DFT results

Within r2SCAN meta-GGA, CoZn (space group P4/mmm) is found to have a magnetic moment per atom of 0.00 μ_B/atom. Ba₂Mn₃ZnGe₄ (space group P4/nmm) was studied in r2SCAN meta-GGA, where its magnetic moment per atom equals 0.00 μ_B/atom. Ge3N4 (space group P21/c) was studied in r2SCAN meta-GGA, where its magnetic moment per atom equals 0.00 μ_B/atom. Within r2SCAN meta-GGA, BaAu₃GaS₄ (space group I4₁/acd) is found to have a magnetic moment per atom of 0.00 μ_B/atom. LuSbO₄ (space group P2/c) was studied in r2SCAN meta-GGA, where its magnetic moment per atom equals 0.00 μ_B/atom. Within r2SCAN meta-GGA, LiBO₂ (space group Pna2₁) is found to have a magnetic moment per atom of 0.00 μ_B/atom. Within r2SCAN meta-GGA, CoZn2Si (space group P42/mnm) is found to have a magnetic moment per atom of 0.00 μ_B/atom. Within r2SCAN meta-GGA, Ta4Si (space group Cmmm) is found to have a magnetic moment per atom of 0.00 μ_B/atom. Ir₂Au₃ (space group P4/nmm) was studied in r2SCAN meta-GGA, where its magnetic moment per atom equals 0.00 μ_B/atom. InGaSb4 (space group Pm) was studied in r²SCAN+rVV10, where its magnetic moment per atom equals 0.00 μ_B/atom. Within r2SCAN meta-GGA, CuSc₃O₅ (space group P2₁/m) is found to have a magnetic moment per atom of 0.00 μ_B/atom. Pd8Si (space group P4/mmm) was studied in r2SCAN meta-GGA (remark: the magnetic order is undecided), where its magnetic moment per atom equals 0.08 μ_B/atom.